Computed values

Task: estimate the DFT (r2SCAN) result for an O atom (bonded to 1 In and 2 Ga; 3.04 Å from the defect) at interstitial H (charge -1; as a hydroxyl; nearest metals Ga at 2.6 Å, Ga at 2.6 Å, Ga at 2.8 Å, Ga at 3.4 Å and Zn at 3.4 Å) in amorphous multicomponent oxide with In, Ga and Zn cations in a mole ratio of 2:3:1 (remark: not checked against measurements; a learned potential made the glass; it may ionize in a larger cell; metals trap two of the electrons, and in HSE06 such forms are almost never as stable as charge +1; without the cell's charged background, about 0.2 eV higher per unit of positive charge; with the core hole its sign may differ).
Answer: O 1s binding energy shift without final-state effects, relative to the O average in the defect-free film -0.54 eV and initial-state O 1s core-level shift (CLS) from the same atom's binding energy in the pristine structure -0.47 eV

Task: estimate the DFT (r2SCAN) result for an O atom (bonded to 3 Ga; 3.12 Å from the defect) at an O vacancy holding two H (charge +2; as one H on metal and a hydroxyl; the missing O was bonded to 2 Ga and 1 Zn; nearest metals Ga at 1.8 Å, Ga at 2.1 Å, Zn at 2.5 Å, Ga at 2.9 Å and Ga at 3.1 Å) in amorphous Ga-Zn-O with Ga:Zn = 5:1 (remark: not checked against measurements; a learned potential made the glass; without the cell's charged background, about 0.2 eV higher per unit of positive charge; with the core hole its sign may differ).
Answer: O 1s binding energy shift without final-state effects, relative to the O average in the defect-free film 1.04 eV and initial-state O 1s core-level shift (CLS) from the same atom's binding energy in the pristine structure 0.27 eV

Task: estimate the DFT (r2SCAN) result for an O atom (bonded to 1 In and 3 Zn; 3.92 Å from the defect) at an O vacancy (charge +2; the missing O was bonded to 2 In and 2 Zn; nearest metals Zn at 2.2 Å, Zn at 2.7 Å, In at 2.8 Å, In at 3.0 Å and Zn at 3.1 Å) in amorphous In-Zn oxide (In:Zn = 1:2) (remark: not checked against measurements; a learned potential made the glass; without the cell's charged background, about 0.2 eV higher per unit of positive charge; with the core hole its sign may differ).
Answer: O 1s binding energy shift without final-state effects, relative to the O average in the defect-free film -0.12 eV and initial-state O 1s core-level shift (CLS) from the same atom's binding energy in the pristine structure -0.13 eV

Task: estimate the DFT (r2SCAN) result for an O atom (bonded to 2 In and 1 Ga; 3.36 Å from the defect) at an O vacancy (charge +2; the missing O was bonded to 2 Ga; nearest metals Ga at 2.2 Å, Ga at 2.7 Å, Ga at 2.9 Å, In at 3.4 Å and In at 3.5 Å) in amorphous In-Ga-O with In:Ga = 1:2 (remark: not checked against measurements; a learned potential made the glass; without the cell's charged background, about 0.2 eV higher per unit of positive charge; with the core hole its sign may differ).
Answer: O 1s binding energy shift without final-state effects, relative to the O average in the defect-free film 0.12 eV and initial-state O 1s core-level shift (CLS) from the same atom's binding energy in the pristine structure 0.09 eV

Q: What does DFT (r2SCAN) give for an O atom (bonded to 2 In and 1 Ga; 2.99 Å from the defect) at an O vacancy (charge 0; the missing O was bonded to 2 In and 1 Ga; nearest metals In at 1.7 Å, In at 1.9 Å, Ga at 2.6 Å, Ga at 3.1 Å and Ga at 3.4 Å) in amorphous In-Ga-Zn oxide (In:Ga:Zn = 3:2:1) (remark: not checked against measurements; a learned potential made the glass; with the core hole its sign may differ)?
A: The O 1s binding energy shift without final-state effects, relative to the O average in the defect-free film is -0.08 eV and the initial-state O 1s core-level shift (CLS) from the same atom's binding energy in the pristine structure is -0.05 eV.

Task: estimate the DFT (r2SCAN) result for an O atom (bonded to 3 Ga; 3.44 Å from the defect) at interstitial H (charge -1; as H on metal; nearest metals Ga at 1.5 Å, Ga at 2.6 Å, Ga at 2.6 Å, Ga at 2.7 Å and Ga at 3.4 Å) in amorphous Ga2O3 (a-Ga2O3) (remark: not checked against measurements; a learned potential made the glass; usually not the lowest form at this charge; without the cell's charged background, about 0.2 eV higher per unit of positive charge; with the core hole its sign may differ).
Answer: O 1s binding energy shift without final-state effects, relative to the O average in the defect-free film 0.24 eV and initial-state O 1s core-level shift (CLS) from the same atom's binding energy in the pristine structure -0.01 eV

Q: What does DFT (r2SCAN) give for an O atom (bonded to 2 In and 1 Ga; 3.10 Å from the defect) at an O vacancy (charge +2; the missing O was bonded to 4 In; nearest metals In at 2.3 Å, In at 2.4 Å, In at 2.5 Å, In at 2.8 Å and In at 3.0 Å) in amorphous In-Ga-O with In:Ga = 2:1 (remark: not checked against measurements; a learned potential made the glass; without the cell's charged background, about 0.2 eV higher per unit of positive charge; with the core hole its sign may differ)?
A: The O 1s binding energy shift without final-state effects, relative to the O average in the defect-free film is 0.25 eV and the initial-state O 1s core-level shift (CLS) from the same atom's binding energy in the pristine structure is 0.13 eV.

Task: estimate the DFT (r2SCAN) result for an O atom (bonded to 1 In and 2 Ga; 3.07 Å from the defect) at an O vacancy holding one H (charge -1; as H on metal; the missing O was bonded to 1 In and 2 Ga; nearest metals In at 1.9 Å, Ga at 2.0 Å, Ga at 2.8 Å, Ga at 3.5 Å and Ga at 3.6 Å) in amorphous In-Ga-O with In:Ga = 1:5 (remark: not checked against measurements; a learned potential made the glass; it may ionize in a larger cell; metals trap two of the electrons, and in HSE06 such forms are almost never as stable as charge +1; without the cell's charged background, about 0.2 eV higher per unit of positive charge; with the core hole its sign may differ).
Answer: O 1s binding energy shift without final-state effects, relative to the O average in the defect-free film -0.37 eV and initial-state O 1s core-level shift (CLS) from the same atom's binding energy in the pristine structure -0.17 eV